First-principles data

- titanium molybdenum carbide TiMoC (P3m1), (112̄0) slab, 7.5 Å thick film: LDA work function 3.77 eV